Computed values

crystal, symmetry, system, theory, remark, result, experiment
trigonal ZrMoSi2C4, "P3m1, #156", -, MACE-MPA-0 (machine-learned potential), doubtful: it relaxed to a cell whose proportions differ from the given one's by over 8%, C44 50.51 GPa; ν_VRH 0.337; v_L (polycrystal) 7.327 km/s; polycrystalline shear wave velocity 3.637 km/s; Debye temperature from elastic wave velocities 525.7 K, -
rhombohedral Ta2NbMo3, "R-3m, #166", with the lattice vectors of Hf2NbMo3, PET-MAD-S 1.6 (machine-learned potential), -, C44 58.05 GPa; ν_VRH 0.357; v_L (polycrystal) 4.962 km/s; polycrystalline shear wave velocity 2.337 km/s; Debye temperature from elastic wave velocities 296.9 K, -
infinite-layer YNiO2, -, -, DFT (r2SCAN), doubtful, C44 37.99 GPa; largest atomic spin magnetic moment 0.868 μ_B; ν_VRH 0.308; v_L (polycrystal) 6.538 km/s; polycrystalline shear wave velocity 3.444 km/s; Debye temperature from elastic wave velocities 507.3 K, -
tetragonal Ta5Mn4Rh, "P4/mmm, #123", -, MACE-MPA-0 (machine-learned potential), -, C44 94.87 GPa; ν_VRH 0.340; v_L (polycrystal) 4.971 km/s; polycrystalline shear wave velocity 2.445 km/s; Debye temperature from elastic wave velocities 333.8 K, -
tetragonal Ti2Nb3Co5, "P4/mmm, #123", with the lattice vectors of Ti2Nb3Ru5, PET-OMat-S (machine-learned potential), -, C44 51.83 GPa; ν_VRH 0.395; v_L (polycrystal) 4.481 km/s; polycrystalline shear wave velocity 1.869 km/s; Debye temperature from elastic wave velocities 252.6 K, -
hexagonal MoNi5, "P-62m, #189", -, SevenNet-l3i5 (machine-learned potential), -, C44 44.03 GPa; ν_VRH 0.377; v_L (polycrystal) 5.639 km/s; polycrystalline shear wave velocity 2.508 km/s; Debye temperature from elastic wave velocities 373.3 K, -
hexagonal Co12Ag3Pd, "P-6m2, #187", -, MACE-MPA-0 (machine-learned potential), -, C44 49.27 GPa; ν_VRH 0.315; v_L (polycrystal) 5.190 km/s; polycrystalline shear wave velocity 2.695 km/s; Debye temperature from elastic wave velocities 385.1 K, -
tetragonal Fe7Pt, "P4/mmm, #123", -, SevenNet-0 (machine-learned potential), -, C44 81.49 GPa; ν_VRH 0.414; v_L (polycrystal) 5.155 km/s; polycrystalline shear wave velocity 1.978 km/s; Debye temperature from elastic wave velocities 288.9 K, -
InZrN2, P4/mmm, -, PET-OMat-S (machine-learned potential), -, C44 38.84 GPa; ν_VRH 0.339; v_L (polycrystal) 5.944 km/s; polycrystalline shear wave velocity 2.937 km/s; Debye temperature from elastic wave velocities 418.7 K, -
Ni3Au4, I4/mmm, -, EAM (force field), -, C44 62.76 GPa; ν_VRH 0.400; v_L (polycrystal) 3.462 km/s; polycrystalline shear wave velocity 1.415 km/s; Debye temperature from elastic wave velocities 195.6 K, -
SiO2, P-3m1, -, PET-OMat-S+D3(BJ) (machine-learned potential), -, C44 8.95 GPa; ν_VRH 0.256, "SiO2 (amorphous, vitreous): Poisson's ratio = 0.17 (298 K)"
tetragonal CoNi5Al2, "I4/mmm, #139", -, PET-OMat-S (machine-learned potential), -, C44 119.5 GPa; ν_VRH 0.311; v_L (polycrystal) 6.146 km/s; polycrystalline shear wave velocity 3.218 km/s; Debye temperature from elastic wave velocities 478.1 K, -
tetragonal Zr2AgNi3In2, "P-4m2, #115", -, SevenNet-0 (machine-learned potential), doubtful: it relaxed to a cell whose proportions differ from the given one's by over 8%, C44 30.59 GPa; ν_VRH 0.427; v_L (polycrystal) 4.303 km/s; polycrystalline shear wave velocity 1.534 km/s; Debye temperature from elastic wave velocities 202.7 K, -
WTa3Co7Cu, P3m1, -, PET-OMat-S (machine-learned potential), -, C44 60.30 GPa; ν_VRH 0.324; v_L (polycrystal) 5.038 km/s; polycrystalline shear wave velocity 2.572 km/s; Debye temperature from elastic wave velocities 368.6 K, -
trigonal TaWCo4, "P-3m1, #164", -, EAM (force field), -, C44 55.48 GPa; ν_VRH 0.350; v_L (polycrystal) 4.822 km/s; polycrystalline shear wave velocity 2.317 km/s; Debye temperature from elastic wave velocities 330.5 K, -
hexagonal MoPt3Co2, "P-6m2, #187", -, EAM (force field), -, C44 38.97 GPa; ν_VRH 0.400; v_L (polycrystal) 4.305 km/s; polycrystalline shear wave velocity 1.761 km/s; Debye temperature from elastic wave velocities 248.4 K, -
tetragonal Zr2CoAu3, "P4mm, #99", -, MACE-MPA-0 (machine-learned potential), -, C44 52.07 GPa; ν_VRH 0.375, -
trigonal Ga6P2AsSb3, "P3m1, #156", -, PET-MAD-S 1.6 (machine-learned potential), -, C44 33.04 GPa; ν_VRH 0.246; Vickers hardness (empirical model) 5.476 GPa; v_L (polycrystal) 4.583 km/s; polycrystalline shear wave velocity 2.661 km/s; Debye temperature from elastic wave velocities 301.2 K, -
wurtzite HgTe, "P6_3mc, #186", -, PET-OMat-S (machine-learned potential), -, C44 11.38 GPa; ν_VRH 0.317; v_L (polycrystal) 2.590 km/s; polycrystalline shear wave velocity 1.342 km/s; Debye temperature from elastic wave velocities 134.2 K, "HgTe (F-43m): Poisson's ratio = 0.35 (290 K, Hill average from single-crystal stiffnesses), longitudinal speed of sound = 2.76 km/s (298 K); HgTe (zinc blende, F-43m): Debye temperature = 142 K (from elastic constants)"
tetragonal Ca2MgAuN, "P4/mmm, #123", -, SevenNet-l3i5 (machine-learned potential), -, C44 33.75 GPa; ν_VRH 0.272; v_L (polycrystal) 4.437 km/s; polycrystalline shear wave velocity 2.482 km/s; Debye temperature from elastic wave velocities 302.0 K, -
hexagonal SrIn6Zn4, "P-6m2, #187", -, MACE-MPA-0 (machine-learned potential), -, C44 8.88 GPa; ν_VRH 0.403; v_L (polycrystal) 2.701 km/s; polycrystalline shear wave velocity 1.089 km/s; Debye temperature from elastic wave velocities 127.7 K, -
rhombohedral MgSn2As2, "R-3m, #166", -, PET-MAD-S 1.6 (machine-learned potential), -, C44 27.09 GPa; ν_VRH 0.249; v_L (polycrystal) 3.735 km/s; polycrystalline shear wave velocity 2.160 km/s; Debye temperature from elastic wave velocities 246.8 K, -
tetragonal TlAlPo2, "I4/mcm, #140", -, DFT-PBEsol, -, C44 19.76 GPa; median optical transition energy E_med 2.727 eV; ν_VRH 0.269; v_L (polycrystal) 2.393 km/s; polycrystalline shear wave velocity 1.346 km/s; Debye temperature from elastic wave velocities 141.1 K, -
rhombohedral BaCaPCl, "R3m, #160", -, PET-MAD-S 1.6 (machine-learned potential), -, C44 16.16 GPa; ν_VRH 0.281; v_L (polycrystal) 4.083 km/s; polycrystalline shear wave velocity 2.255 km/s; Debye temperature from elastic wave velocities 239.8 K, -